First-principles data

| Formula | Space group | Method | Largest spin moment within a sphere [μB] |
|---|---|---|---|
| monoclinic C5 Fe3 La4 | C2/m, no. 12 | DFT (r2SCAN) | 2.44 |